Simulation summary

clean (100)-oriented TiN surface, C atom (in C9H24HfN3; bonded to 3 H and N; one of 3 alike) of the adsorbed product of the step Hf(NEtMe)4 → Hf(NEtMe)3* + NEtMe*, adsorbed at an areal density of 0.86/nm² by r2SCAN ΔSCF on r2SCAN+rVV10 geometries (remark: not checked against measurements; the product may have lower forms; the hole is probably overscreened in this small cell) -> core-level C 1s binding-energy shift (relative to C bonded to 3 H and N in gaseous Hf(NEtMe)4, a mean over 4 such atoms, after adding the adsorbate-free surface's work function) -1.36 eV, final-state (screening) part of the C 1s shift (relative to C bonded to 3 H and N in gaseous Hf(NEtMe)4, a mean over 4 such atoms, after adding the adsorbate-free surface's work function) -1.94 eV
Cl–Si(111) (one Si–Cl bond per top-layer atom), C atom (in C4H10AlO; bonded to H, O and 2 C) of reacted AlMe2(OiPr) (split into C4H10AlClO (with Cl from the slab, with no bond to the surface) and CH3 (on Si)), adsorbed at an areal density of 0.87/nm² by HSE06 ΔSCF on r2SCAN+rVV10 geometries (remark: not checked against measurements; other products may be lower) -> core-level C 1s binding-energy shift (relative to C bonded to H, O and 2 C in gaseous AlMe2(OiPr)) -0.70 eV
hydroxylated wurtzite ZnO(0001) (5.6 bridging OH/nm²), C atom (in CH3Zn; bonded to 3 H and Zn) of the adsorbed product of the step O-H* + ZnMe2 → O-ZnMe* + CH4, adsorbed at an areal density of 0.92/nm² by HSE06 ΔSCF on r2SCAN+rVV10 geometries (remark: not checked against measurements; the slab has an unscreened polarization field; the product may have lower forms) -> core-level C 1s binding-energy shift (relative to C bonded to 3 H and Zn in gaseous ZnMe2) -2.41 eV
α-cristobalite SiO2(101) slab with single (Q3) silanols at a coverage of 4.9 nm⁻², C atom (in a molecule with no bond to the surface; bonded to 2 H, O and C; one of 2 alike) of intact adsorbed ethylene glycol, adsorbed at an areal density of 0.61/nm² by HSE06 ΔSCF on r2SCAN+rVV10 geometries (remark: not checked against measurements) -> core-level C 1s binding-energy shift (relative to C bonded to 2 H, O and C in gaseous glycol, a mean over 2 such atoms) 0.17 eV
clean (010) surface of β-Ga2O3, C atom (in C4H10Al; bonded to 3 H and C; 2.5 Å above the adsorbate-free surface's top heavy atom) of reacted AlEt3 (split into C4H10Al (on Ga and O) and C2H5 (on Ga)), adsorbed at an areal density of 0.73/nm² by PBEsol ΔSCF on r2SCAN+rVV10 geometries (remark: not checked against measurements; the surface is metastable, as it has a lower form; other products may be lower) -> core-level C 1s binding-energy shift (relative to C bonded to 3 H and C in gaseous AlEt3) -0.31 eV
uncovered, distorted (100) face of TaN in its cubic phase, C atom (bonded to 3 H and Al, and to Ta of the surface) of intact adsorbed AlMe2(OiPr), adsorbed at an areal density of 0.65/nm² by RPBE ΔSCF on r2SCAN+rVV10 geometries (remark: not checked against measurements; the thin slab distorts; the surface is metastable, as it has a lower form; the slab is probably too thin, so it may be 0.4 eV off) -> core-level C 1s binding-energy shift (relative to C bonded to 3 H and Al in gaseous AlMe2(OiPr), 1.95 Å from its heavy neighbour, after adding the adsorbate-free surface's work function) -1.78 eV
clean (110) surface of molybdenum, C atom (bonded to O and 2 C; one of 2 alike) of intact adsorbed Ru(acac)3, adsorbed at an areal density of 0.65/nm² by r2SCAN ΔSCF on r2SCAN+rVV10 geometries (remark: not checked against measurements; partly dissociated, with a bond stretched by over 18%; at best metastable, as a reacted form is lower; a charge-transfer final state, so the main line may lie higher) -> core-level C 1s binding-energy shift (relative to C bonded to 4 H in gaseous CH4, after adding the adsorbate-free surface's work function) -0.20 eV, final-state (screening) part of the C 1s shift (relative to C bonded to 4 H in gaseous CH4, after adding the adsorbate-free surface's work function) -4.27 eV
hydroxylated (0001) surface of α-Al2O3 with OH coverages of 5.1 nm⁻² (terminal) and 5.1 nm⁻² (bridging), C atom (bonded to 3 H and C) of intact adsorbed acetic acid, adsorbed at an areal density of 0.73/nm² by HSE06 ΔSCF on r2SCAN+rVV10 geometries (remark: not checked against measurements; a bond of the surface opens) -> core-level C 1s binding-energy shift (relative to C bonded to 3 H and C in gaseous AcOH) 0.20 eV
clean (111) surface of rhodium, C atom (in C2H6Al; bonded to 3 H and Al) of the adsorbed product of the step AlMe3 → AlMe2* + Me*, adsorbed at an areal density of 1.01/nm² by PBEsol ΔSCF on r2SCAN+rVV10 geometries (remark: not checked against measurements; the product may have lower forms) -> core-level C 1s binding-energy shift (relative to C bonded to 3 H and Al in gaseous AlMe3, after adding the adsorbate-free surface's work function) -0.78 eV
β-Si3N4 (0001) facet functionalized with OH at 6.0/nm² and NH at 6.0/nm², C atom (bonded to 3 H and C; 1.8 Å above the adsorbate-free surface's top heavy atom; one of 2 alike) of intact adsorbed GaEt3, adsorbed at an areal density of 0.67/nm² by PBEsol ΔSCF on r2SCAN+rVV10 geometries (remark: not checked against measurements; the surface is metastable, as it has a lower form) -> core-level C 1s binding-energy shift (relative to C bonded to 3 H and C in gaseous GaEt3) -0.82 eV
bixbyite Y2O3 exposing an adsorbate-free (111) plane, C atom (in C5H7O2; bonded to 3 H and C; one of 2 alike) of reacted acetylacetone (enol) (split into C5H7O2 (on Y) and H (on O)), adsorbed at an areal density of 0.52/nm² by r2SCAN ΔSCF on r2SCAN+rVV10 geometries (remark: not checked against measurements; other products may be lower) -> core-level C 1s binding-energy shift (relative to C bonded to 3 H and C in gaseous Hacac, a mean over 2 such atoms) -0.65 eV, initial-state part of the C 1s shift (relative to C bonded to 3 H and C in gaseous Hacac, a mean over 2 such atoms) 0.54 eV, final-state (screening) part of the C 1s shift (relative to C bonded to 3 H and C in gaseous Hacac, a mean over 2 such atoms) -1.19 eV
SiO2 film on (11-20)-oriented 4H-SiC, C atom (bonded to 1 C at 1.56 Å and 3 Si at 1.92 to 1.95 Å; 1.7 Å from the defect's centre; 5.5 Å into the 4H-SiC from the interface) at a Si vacancy (charge +1; spin moment 1 μB; 6.8 Å into the 4H-SiC from the interface) in a stack by PBEsol ΔSCF on HSE06 geometries (remark: atoms' shifts narrowly missed their lab check; one small model of the interface; the mean of any spin-split line; atoms move off their sites) -> core-level C 1s binding-energy shift (relative to the same atom without the defect) 1.05 eV
clean Ge(100)-p(2×2) surface with asymmetric dimers, C atom (bonded to 3 H and O) of intact adsorbed SiMe3(OMe), adsorbed at an areal density of 0.78/nm² by PBEsol ΔSCF on r2SCAN+rVV10 geometries (remark: not checked against measurements) -> core-level C 1s binding-energy shift (relative to C bonded to 3 H and O in gaseous SiMe3(OMe)) -0.75 eV
clean (100) surface of copper, C atom (bonded to H, 2 C and Ru, and to Cu of the surface) of intact adsorbed Ru(EtCp)2, adsorbed at an areal density of 0.99/nm² by PBEsol ΔSCF on r2SCAN+rVV10 geometries (remark: not checked against measurements; partly dissociated, with a bond stretched by over 18%) -> core-level C 1s binding-energy shift (relative to C bonded to H, 2 C and Ru in gaseous Ru(EtCp)2, 1.43, 1.43 and 2.18 Å from its heavy neighbours, after adding the adsorbate-free surface's work function) -0.82 eV
bare 4H-SiC(11-20), C atom (in CH3; bonded to 3 H, and to Si of the surface) of reacted SiMe3Cl (split into C2H6ClSi (on C and Si) and CH3 (on Si)), adsorbed at an areal density of 0.93/nm² by PBEsol ΔSCF on r2SCAN+rVV10 geometries (remark: not checked against measurements; other products may be lower) -> core-level C 1s binding-energy shift (relative to C bonded to 3 H and Si in gaseous SiMe3Cl) -1.34 eV
amorphous InGaZnO4 with 6.9 OH per nm², C atom (bonded to 3 H and In; C-In 2.18 Å) of intact adsorbed (3-dimethylaminopropyl)dimethylindium, coverage 0.86 per nm² by PBEsol ΔSCF on r2SCAN+rVV10 geometries (remark: not checked against measurements; one small patch, and a learned potential made the glass; the surface is metastable, as it has a lower form; partly dissociated, with a bond stretched by over 18%; a bond of the surface opens) -> core-level C 1s binding-energy shift (relative to C bonded to 3 H and In in gaseous InMe2(dmp)) -0.67 eV
gaseous tetramethylsilane (SiMe4), C atom (bonded to 3 H and Si; one of 4 alike), free molecule by all-electron r2SCAN ΔSCF on r2SCAN+rVV10 geometries -> core-level C 1s binding-energy shift (relative to C bonded to 4 H in gaseous CH4) -1.11 eV
clean (0001) surface of titanium, C atom (in C2H6N; bonded to 3 H and N) of reacted SiMe2(NMe2)2 (split into C4H10NSi (on Ti), 2 × H (on Ti) and C2H6N (on Ti)), adsorbed at an areal density of 0.84/nm² by PBEsol ΔSCF on r2SCAN+rVV10 geometries (remark: not checked against measurements; other products may be lower) -> core-level C 1s binding-energy shift (relative to C bonded to 3 H and N in gaseous SiMe2(NMe2)2, after adding the adsorbate-free surface's work function) -0.91 eV
clean (111)-oriented Cu2O surface, C atom (bonded to 3 H and O) of intact adsorbed MeOH, adsorbed at an areal density of 0.81/nm² by r2SCAN ΔSCF on r2SCAN+rVV10 geometries (remark: not checked against measurements; another termination may be more stable; the surface is metastable, as it has a lower form; includes a rearrangement of the slab; less sure, as electrons probably drifted into a level that the hole pulls down) -> core-level C 1s binding-energy shift (relative to C bonded to 3 H and O in gaseous MeOH) -0.48 eV, final-state (screening) part of the C 1s shift (relative to C bonded to 3 H and O in gaseous MeOH) -1.92 eV
clean (110) surface of tungsten, C atom (bonded to H, 2 C and Ru, and to W of the surface) of intact adsorbed (benzene)(1,3-cyclohexadiene)ruthenium, adsorbed at an areal density of 0.88/nm² by r2SCAN ΔSCF on r2SCAN+rVV10 geometries (remark: not checked against measurements; partly dissociated, with a bond stretched by over 18%) -> core-level C 1s binding-energy shift (relative to C bonded to H, 2 C and Ru in gaseous Ru(C6H6)(chd), a mean over 6 such atoms, after adding the adsorbate-free surface's work function) -0.98 eV, initial-state part of the C 1s shift (relative to C bonded to H, 2 C and Ru in gaseous Ru(C6H6)(chd), a mean over 6 such atoms, after adding the adsorbate-free surface's work function) 1.41 eV, final-state (screening) part of the C 1s shift (relative to C bonded to H, 2 C and Ru in gaseous Ru(C6H6)(chd), a mean over 6 such atoms, after adding the adsorbate-free surface's work function) -2.39 eV
bare Ir(111), C atom (in CH3; bonded to 3 H, and to 2 Ir of the surface; one of 2 alike) of reacted SiMe3(NHSiMe3) (split into C4H13NSi2 (on Ir) and 2 × CH3 (on Ir)), coverage 0.98 per nm² by PBEsol ΔSCF on r2SCAN+rVV10 geometries (remark: not checked against measurements; other products may be lower) -> core-level C 1s binding-energy shift (relative to C bonded to 3 H and Si in gaseous SiMe3(NHSiMe3), after adding the adsorbate-free surface's work function) 0.56 eV
Ru(0001) surface with a 1/4 ML p(2×2) oxygen adlayer in hcp hollow sites, C atom (bonded to N and 3 C; one of 2 alike) of intact adsorbed SiH2(NHtBu)2, adsorbed at an areal density of 0.57/nm² by RPBE ΔSCF on r2SCAN+rVV10 geometries (remark: not checked against measurements; at best metastable, as a reacted form is lower) -> core-level C 1s binding-energy shift (relative to C bonded to N and 3 C in gaseous SiH2(NHtBu)2, after adding the adsorbate-free surface's work function) -0.50 eV
clean hexagonal La2O3(0001), C atom (in C5H7O2; bonded to 3 H and C; one of 2 alike) of reacted acetylacetone (enol) (split into C5H7O2 (on La) and H (on O)), adsorbed at an areal density of 0.83/nm² by HSE06 ΔSCF on r2SCAN+rVV10 geometries (remark: not checked against measurements; other products may be lower; a little less sure, as it converged slowly) -> core-level C 1s binding-energy shift (relative to C bonded to 3 H and C in gaseous Hacac, a mean over 2 such atoms) -1.07 eV
hydroxyl-terminated monoclinic HfO2 (-111) (terminal OH: 2.3 nm⁻², bridging OH: 2.3 nm⁻², H2O: 2.3 nm⁻²), C atom (in C4F5; bonded to 2 C and F; C-C 1.35 to 1.43 Å, C-F 1.37 Å) of reacted hexafluorobutadiene (split into F (on Hf) and C4F5 (on O)), adsorbed at an areal density of 0.76/nm² by r2SCAN ΔSCF on r2SCAN+rVV10 geometries (remark: not checked against measurements; other products may be lower) -> core-level C 1s binding-energy shift (relative to C bonded to 2 C and F in gaseous C4F6) -2.76 eV, initial-state part of the C 1s shift (relative to C bonded to 2 C and F in gaseous C4F6) -1.34 eV, final-state (screening) part of the C 1s shift (relative to C bonded to 2 C and F in gaseous C4F6) -1.42 eV